DFT results

Within rev-vdW-DF2, cyclic CCCHCHCH adsorbed on the Ir(100) surface is found to have a shortest bond from adsorbate C to surface Ir of 2.00 Å, a longest C-C bond length within the adsorbate of 1.47 Å and a C-H bond length within the adsorbate of 1.09 Å.

CO on clean IrO2(110) (molecular adsorption, coverage 0.83 nm⁻²) was studied in vdW-DF2 (remark: the thin slab distorts), where its shortest bond from adsorbate C to surface Ir equals 1.90 Å.